DFT results

Calculations on the aqueous cleavage of the Ga-N bond of [Ga(OH)3-NH2]⁻ (a cluster model of GaN in an alkali) by water (3 further explicit waters, in pure water, hydrolysis) with ωB97M-V/SMD//B3LYP-D4 (remark: this method missed its lab check; the metal has fewer neighbors than in many solids, so may react far more easily than its film; the metal may hold too few waters; ωB97M-V's barriers on metals are below measured ones) yield a gas-phase electronic contribution to the activation free energy at 25 °C of 3.4 kJ/mol, a contribution of implicit solvation to the free energy of activation at 25 °C of 13.4 kJ/mol, a contribution of the zero-point energy change to the free energy of activation at 25 °C of -7.6 kJ/mol, a thermal enthalpy component of the free energy barrier at 25 °C of 2.3 kJ/mol and a −TΔ‡S (25 °C) of -6.6 kJ/mol.